Computed values

crystal	space group	case	functional	remark	result
CoP	-	(100) film, about 8 Å thick, with B for the outermost P	WC	-	mean density of states in a window of roughly ±0.2 eV centred on EF 0.630 states/eV per atom
AgAl	R-3m, rhombohedral	-	DFT (PBE)	doubtful	mean Fermi velocity ⟨vF⟩ 8.520 10⁵ m/s
Sn2SSe	Pmn21	-	DFT (PBEsol)	-	lattice constant a 4.067 Å; unit cell dimension b 11.29 Å; length of lattice vector c 4.323 Å; mass density 5.830 g/cm^3; average nearest-neighbor distance ⟨dNN⟩ 2.692 Å; min. internuclear distance 2.616 Å
Ge7Si3	Imm2, orthorhombic	-	PW91	-	hole effective mass mh* harmonically averaged over directions 0.108 mₑ
Si2GeC	P-4m2	-	r2SCAN meta-GGA	-	mean density of states in a window of roughly ±0.4 eV centred on EF 0.155 states/eV per atom
VSSe	P63mc	Cl substituting for S, 1 in 8	MACE-MPA-0 (machine-learned potential)	doubtful: it includes the strain energy of another functional's geometry	substitution energy -0.98 eV
germanium triphosphide (GeP3)	R-3m, rhombohedral	neutral Ge(P), 32-atom cell, Ge-rich	DFT (PBE)	doubtful: it includes the strain energy of another functional's geometry	E_f 0.52 eV
gallium(III) nitride (GaN)	-	(110) thin film, about 10 Å thick, with Sc for the outermost Ga	r2SCAN+D3(BJ)	-	calculated E_gap 1.46 eV
PbCaTi2O6	I-42m, tetragonal	-	r2SCAN meta-GGA	-	formation energy per atom -3.00 eV per atom
MgPtO2	R-3m	(11-20) surface, 8.9 Å film	DFT (PBE)	-	γ_surf 0.91 J m⁻²
indium(III) antimonide (InSb)	-	(110) thin film, about 12 Å thick, with As for the outermost Sb	HSE06@PBE	-	E_vac − E_VBM 4.89 eV
Ga7As4Sb3	R3, rhombohedral	-	r2SCAN+SOC	-	single-crystal elastic constant C44 36.79 GPa; Poisson's ratio from the Hill-averaged bulk and shear moduli 0.232; hardness (Vickers, empirical estimate) 6.216 GPa; longitudinal sound velocity vl (polycrystalline) 4.663 km s⁻¹; transverse acoustic velocity vT in polycrystalline form 2.754 km s⁻¹; θD from elastic constants 309.9 K